## Ag2As4LiNaRa2 (space group C222, no. 21)
PET-MAD-S 1.6 (machine-learned potential) results
arithmetic mean of the Voigt and Reuss shear moduli: 26.82 GPa
VRH Young's modulus: 67.45 GPa
max. Γ phonon freq. (computed cell): 290.7 cm-1
excess enthalpy over a mechanical mixture of I-4m2 LiRaAgAs2 and I-4m2 NaRaAgAs2: -1.505 meV atom⁻¹
ν_VRH: 0.258
isotropic aggregate V_P: 3.504 km s⁻¹

## Ba2ZrTiO6 (space group Fm-3m), V substituting for Ti, 1 in 4
HSE06 results
calculated electronic gap between occupied and empty levels: 2.066 eV
total magnetization of the cell: 1 μ_B
maximum spin magnetic moment on a single atom: 0.976 μ_B

## Pd3InSn (space group C2/m)
PBEsol results
θ_D from elastic constants: 225.5 K

## InO4V-V, Sc_V, 1-in-4 replacement
HSE06 results
calculated widest band gap in the vicinity of the Fermi level: 2.745 eV
calculated electronic gap between occupied and empty levels: 2.745 eV
total magnetization of the cell: 2 μ_B
maximum spin magnetic moment on a single atom: 0.577 μ_B